Simulation summary

| formula | case | functional | remark | ²⁵Mg HFC principal component A$_{ii}$ (smallest in magnitude) [MHz] | intermediate-magnitude principal value of the ²⁵Mg hyperfine tensor [MHz] | largest-magnitude principal value of the ²⁵Mg hyperfine tensor [MHz] |
|---|---|---|---|---|---|---|
| B1 MgO | interstitial hydrogen atom (H$_{i}$), charge 0, spin 1/2, about Td symmetry, nucleus: Mg with 6 O at 2.06 to 2.11 Å, 3.51 Å from the atom with the most spin, mean of 12 alike | HSE06 hybrid DFT | this charge is never the stable one; the isotropic part lacks core polarization | -0.39 | -0.49 | -0.90 |